Within r2SCAN+rVV10, the reaction In-O + NH3 → In-NH2 + H-O of one molecule with one In-O bond in InGaZnO₄ with an amorphous structure (at one 2.09 Å bond picked for a low transition state, with the attacked In bonded to 5 O, and the leaving O to 1 Zn and 2 In at angles of 93° and 132° to the bond, before the molecule comes) (remark: a learned potential made the glass) is found to have a Bader charge on the attacked In atom of 1.92 e and a Bader charge on the leaving O atom of -1.24 e.
Within r2SCAN+rVV10, the reaction In-O + HCl → In-Cl + H-O of one molecule with one In-O bond in In₂O₃ with an amorphous structure (at one 2.21 Å bond picked for a low transition state, with the attacked In bonded to 5 O, and the leaving O to 4 In at angles of 91°, 97° and 155° to the bond, before the molecule comes) (remark: a learned potential made the glass) is found to have a Bader charge on the attacked In atom of 1.89 e and a Bader charge on the leaving O atom of -1.31 e.